Q: What does PBEsol+U+V give for MgO6Os2 in P4_2/mnm, no. 136 (element: Os)?
A: The mean linear-response U is 4.63 eV, the average metal–ligand intersite Hubbard V from linear response is 1.23 eV and the d character of the VBM (PBEsol+U+V) is 29 %.

Q: What does PBEsol+U+V give for normal spinel ZFO (element: Fe)?
A: The mean linear-response U is 5.78 eV, the average metal–ligand intersite Hubbard V from linear response is 0.87 eV and the d character of the VBM (PBEsol+U+V) is 15 %.